Formula & Case & Method & Remark & Bulk energy of the parent phase with respect to monoclinic P21/c bulk [meV per cation] \\
\hline
free-standing (111) slab of cubic (Fm-3m) ZrO₂ with 8 cation layers & bare slab, symmetry preserved & one-shot HSE06 on r2SCAN+rVV10 orbitals and geometries & not checked against measurements & 174.4 \\
a free-standing (100) film of 2 cation layers cut from cubic (Fm-3m) HfO2 & bare, held to its symmetry & LDA on r2SCAN+rVV10 geometries & not checked against measurements & 166.0 \\